InAl6Sb7 (R3m), Hg substituting for In, 1 in 4 by DFT (LDA) (remark: doubtful) => total spin magnetic moment of the cell 0.399 μB, largest atomic spin magnetic moment 0.039 μB
Sn4S5SeTe2 (#6), bromine substitutional on sulfur (BrS) (site 5 of 5), 1-in-10 replacement by HSE06+D3(BJ) => D(E) averaged from about 0.4 eV below to about 0.4 eV above EF 0.177 states/eV per atom
LaAuS2 (#57), zirconium substitutional on lanthanum (ZrLa), 1-in-8 replacement by DFT-PBEsol => computed largest gap near EF 0.834 eV, computed HOMO-LUMO energy gap ΔEHL 0.000 eV
Ta2S, vanadium substitutional on tantalum (13-fold site) in a sheet, doped with 6.25% vanadium by DFT-r2SCAN (remark: doubtful: the cells may be in different spin or electronic states, so their differences needn't come from the stated change) => z_max − z_min of the atomic positions 6.928 Å, ⟨d⟩ from the doped site to its 13 NNs 2.906 Å, relative variation of the area per atom -0.795 %
YIr3 (#12), (100)-oriented surface, 4.3-Å-thick slab by DFT-r2SCAN => E_surf 2.12 J/m²
VMo3Ga2C2 (#156), neutral missing molybdenum atom (Va_Mo) (site 2 of 3), cell size N_atoms = 32 by DFT-PBEsol (remark: doubtful: the average over energy may be far from the value at the Fermi level itself, and can even change the other way) => D(E) averaged from about 0.4 eV below to about 0.4 eV above EF 0.566 states/eV per atom
La6In2Al (#157) by AM05 => D(E) averaged from about 0.4 eV below to about 0.4 eV above EF 1.294 states/eV per atom
W2RuPt (#139), (100)-oriented surface, 5.8-Å-thick slab by BEEF-vdW => WF 4.85 eV
La5Ag (P4/mmm) by DFT-r2SCAN => D(E) averaged from about 0.4 eV below to about 0.4 eV above EF 1.373 states/eV per atom
Ru5Pt4 (#139), (001)-oriented surface, 7.6-Å-thick slab by mBEEF => WF 5.37 eV
Y5ScAl4 (#123), (110)-oriented surface, 5.0-Å-thick slab by HSE12 => WF 2.96 eV
Ba4ScNb3O12 (#229), neutral missing oxygen atom (VO) (next to 1 Nb and 1 Sc), 40-atom supercell, referenced to the pure elements by MACE-MPA-0 (machine-learned potential) => formation energy E_f 6.18 eV
TiV5, (110)-oriented film, approx. thickness: 14 Å, orientation: {211} (parent cubic basis) by BEEF-vdW => D(E) averaged from about 0.2 eV below to about 0.2 eV above EF 1.511 states/eV per atom
ScGeSe (P4/nmm), (100) surface, 11.0 Å film by DFT-HSE06 => computed energy band gap 0.00 eV
HfNi9Si2 (#123), neutral missing hafnium atom (VHf), 48-atom supercell, referenced to the pure elements by PET-OMat-S (machine-learned potential) => formation energy E_f 3.92 eV
HfTi2Co2Li3 (Ama2) by MACE-MPA-0 (machine-learned potential) => E_form -0.01 eV/atom
Ti4Cu2O (Fd-3m), Ge substituting for Cu, 1 in 8 by DFT-r2SCAN => D(E) averaged from about 0.4 eV below to about 0.4 eV above EF 0.683 states/eV per atom, spin polarization near the Fermi level -15.90 %, total spin magnetic moment of the cell 5.646 μB, largest atomic spin magnetic moment 0.480 μB
Ti2Co (#140), (100)-oriented surface, 11.6-Å-thick slab by DFT-PBEsol => WF 3.16 eV
FeAuZn (#129), molybdenum substitutional on iron (MoFe), 1-in-8 replacement by AM05 (remark: doubtful) => D(E) averaged from about 0.4 eV below to about 0.4 eV above EF 0.644 states/eV per atom, spin polarization near the Fermi level -17.11 %, total spin magnetic moment of the cell 13.99 μB, largest atomic spin magnetic moment 2.353 μB
Zr3GeO8 (#215) by DFT (LDA) (remark: doubtful: it includes the strain energy of another functional's geometry) => mixing energy relative to GeO2 and ZrO2 in the Pbcn structure -105.2 meV per atom
Ba3SnO (Imma), neutral Ba vacancy (13-fold site), 30-atom cell by MS-B86bl => computed HOMO-LUMO energy gap ΔEHL 0.000 eV
PdNi3Au3In3 (#156) by DFT-r2SCAN => lattice parameter along the a axis 4.324 Å, c-axis lattice parameter 10.67 Å
V6W5Mo (#12), tantalum substitutional on tungsten (Ta_W) (site 2 of 3), 1-in-10 replacement by DFT-PBEsol => D(E) averaged from about 0.4 eV below to about 0.4 eV above EF 0.938 states/eV per atom
Sc3C (#166), (11-20)-oriented surface, 9.8-Å-thick slab by MACE-MPA-0 (machine-learned potential) => E_surf 1.39 J/m²
Ca2VO3 (Immm), neutral V-on-Ca antisite, 36-atom cell by r2SCAN+D3(BJ) => computed largest gap near EF 1.953 eV, computed HOMO-LUMO energy gap ΔEHL 1.953 eV
VPt4 (#87), (110)-oriented surface, 13.0-Å-thick slab by DFT-r2SCAN => ⟨dNN⟩ 2.654 Å, film thickness (nucleus to nucleus) 11.87 Å, shortest interatomic distance 2.597 Å
TlFeBr4 (#52), (001)-oriented surface, 5.1-Å-thick slab by DFT-HSE06 (remark: not the ground state) => net magnetic moment μ 0.83 Bohr magnetons per atom
BaPdCuSb2 (P4/nmm), neutral Cu-on-Sb antisite (5-fold site), 30-atom cell, from the pure elements by DFT-HSE06 (remark: doubtful: it includes the strain energy of another functional's geometry) => formation energy E_f 2.13 eV
LaScAl2 (#225), yttrium substitutional on scandium (YSc), 1-in-8 replacement by DFT-PBEsol => D(E) averaged from about 0.4 eV below to about 0.4 eV above EF 0.508 states/eV per atom
Zr4InC2S (P-6m2), (11-20) surface, 6.7 Å film by DFT-PBEsol => E_surf 2.28 J/m²
AlB2-type MgB2 (#191), beryllium substitutional on magnesium (BeMg), 1-in-24 replacement by MS-B86bl (remark: doubtful: it includes the strain energy of another functional's geometry) => substitutional energy 1.14 eV
K2PdS2 (Immm), Ga substituting for Pd, 1 in 7 by DFT-r2SCAN => lattice parameter along the a axis 3.622 Å, cell length b 7.181 Å, c-axis lattice parameter 9.371 Å, ⟨d⟩ from the doped site to its 4 NNs 2.353 Å, atomic volume change ΔΩ/Ω0 0.832 %